{"compound": "La3Sn4Bi", "space_group": "I4/mcm", "method": "DFT (r2SCAN)", "ρ × λ (worst axis) [×10⁻¹⁶ Ω m²]": 43.1}
{"compound": "Hg1 K1 O2 Rb1", "space_group": "I4mm, No. 107", "method": "hybrid DFT (HSE06)", "calculated band gap [eV]": 3.47}
{"compound": "Co13Ir2", "space_group": "P-1", "system": "193Ir Mössbauer spectrum", "method": "DFT (r2SCAN)", "isomer shift (IS) at the Ir site relative to Ir metal [mm/s]": 0.84}
{"compound": "As2 K2 V1", "space_group": "Ibam, No. 72", "method": "r2SCAN+rVV10", "energy offset ΔE to the next same-spin valence band [eV]": 0.10}
{"compound": "CaAgMnCl6", "space_group": "P-31c", "method": "r2SCAN+U", "Mn–Cl nearest-neighbor distance [Å]": 2.46, "Ag–Cl nearest-neighbor distance [Å]": 2.68, "Ca–Cl nearest-neighbor distance [Å]": 2.73}
{"compound": "FeClF6", "space_group": "P21", "method": "r2SCAN+U+rVV10", "average volume per atom [Å3/atom]": 14.2}
{"compound": "Ag2 Mg1 Se4 Si1", "space_group": "I-42m, No. 121", "method": "r2SCAN+rVV10 shifted to the HSE06 gap", "refractive index in the long-wavelength limit": 2.47, "ion-clamped dielectric constant": 6.10, "n(589 nm)": 2.70, "birefringence Δn at long wavelengths": 0.107, "birefringence at a wavelength of 589 nm": 0.121, "absorption threshold for vertical transitions at α = 1 μm⁻¹ [eV]": 1.90}
{"compound": "Al1 Cr2 O8 Tl1", "space_group": "C2/m, No. 12", "method": "DFT (r2SCAN)", "mean net atomic charge of Tl from Bader analysis [e]": 0.92, "mean net atomic charge of Al from Bader analysis [e]": 2.61, "mean net atomic charge of Cr from Bader analysis [e]": 2.22, "mean net atomic charge of O from Bader analysis [e]": -1.00}
{"compound": "Ag1 O8 Rh1 S2", "space_group": "C2/m, No. 12", "method": "DFT (r2SCAN)", "m*_DOS (electrons) [m₀]": 5.3, "effective conduction band density of states (300 K) [per cm³]": 3e+20, "energy of the next conduction band above the lowest one [eV]": 0.47, "effective mass of a hole (m*h) [m₀]": 2.4, "density of states effective mass of holes [m₀]": 5.0, "valence-band effective DOS at room temperature [per cm³]": 2.8e+20}
{"compound": "Ca3 In1 Pt3", "space_group": "Cmcm, No. 63", "method": "DFT (r2SCAN)", "Im ε_inter at ħω = 3 eV": 7.9, "Im ε_inter at ħω = 5 eV": 5.9}
{"compound": "Hf1 Os1 Si1", "space_group": "Ima2, No. 46", "method": "DFT (r2SCAN)", "hafnium 5d density of states at the Fermi energy per eV per hafnium atom": 0.24, "osmium 5d density of states at the Fermi energy per eV per osmium atom": 0.36, "silicon 3p density of states at the Fermi energy per eV per silicon atom": 0.088}
{"compound": "Cl2 Cs5 O4 Ta1", "space_group": "Amm2, No. 38", "method": "r2SCAN + spin-orbit coupling", "SOC-corrected r2SCAN band gap [eV]": 4.50}
{"compound": "Ag1 Al2 Zn1", "space_group": "R-3m, No. 166", "method": "DFT (r2SCAN)", "CIE 1976 lightness": 89, "CIELAB red-green coordinate a*": 2, "b* coordinate in CIELAB colour space": -1, "C* (CIELAB color)": 2}
{"compound": "Cu1 Ni1 Sc2", "space_group": "P4/mmm, No. 123", "method": "DFT (r2SCAN)", "wavelength of the dip in reflectivity [nm]": 390, "minimum reflectance of the dip [%]": 33}
{"compound": "NH4B5O6(OH)4·2H2O", "space_group": "Aea2", "method": "r2SCAN+rVV10", "number of 2p electrons per nitrogen atom in filled states": 4.2, "normalized first moment of the occupied N 2p projected density of states about the VBM [eV]": -6.14, "number of 1s electrons per hydrogen atom in filled states": 0.4, "normalized first moment of the occupied H 1s projected density of states about the VBM [eV]": -6.15, "number of 2p electrons per boron atom in filled states": 1.1, "normalized first moment of the occupied B 2p projected density of states about the VBM [eV]": -4.44}
{"compound": "YAgZnF6", "space_group": "P-31c", "method": "DFT (r2SCAN)", "m*_DOS (electrons) [m₀]": 0.56, "effective conduction band density of states (300 K) [per cm³]": 1e+19, "energy of the next conduction band above the lowest one [eV]": 1.45, "effective mass of a hole (m*h) [m₀]": 11, "density of states effective mass of holes [m₀]": 24, "valence-band effective DOS at room temperature [per cm³]": 3e+21}